Calculated properties

At the LAK level, Nb<sub>2</sub>VMn<sub>3</sub>Al<sub>6</sub> (space group Imm2, #44) (remark: doubtful: it includes the strain energy of another functional's geometry) shows a formation energy referenced to the F-43m phases of VMnAl<sub>2</sub> and NbMnAl<sub>2</sub> of 1.941 meV/atom.